DFT results

## ordered Hf0.5Zr0.5O2 (I-4m2)
DFT-PBEsol results
ΔEf: -3.6 eV per atom

## HfTaSiGe (Pmn21)
DFT-r2SCAN results
remark: doubtful: it includes the strain energy of another functional's geometry
ΔEf: -0.3 eV per atom

## MnO4PtRb3 (Cmcm)
PBE+U results
ΔEf: -1.6 eV per atom

## NiCoSi (F-43m)
MS2 results
ΔEf: 0.0 eV per atom

## Mo2N3W (C2/m), C2/m order with 33% unlike pairs
PET-OMAD-S (machine-learned potential) results
ΔEf: -0.6 eV per atom

## NbReV2Zr2 (C2/m)
optB86b-vdW results
remark: doubtful: it includes the strain energy of another functional's geometry
ΔEf: -0.2 eV per atom

## CSi2Sn (Pmm2)
revTPSS results
remark: doubtful: it includes the strain energy of another functional's geometry
ΔEf: 0.4 eV per atom

## Ca6MnN5 (P6_3/mcm), spins ferromagnetic
DFT-PBE results
remark: doubtful: it includes the strain energy of another functional's geometry
ΔEf: -1.1 eV per atom